DFT results

| crystal | symmetry | case | method | result |
|---|---|---|---|---|
| TaAlSr2O6 | Fm-3m, #225 | at the lattice parameters of Ba2AlTaO6 | HSE | calculated electronic band gap 5.11 eV |
| ordered CdSe0.5Te0.5 | R3m, #160 | - | HSE | calculated minimum direct band gap 1.037 eV |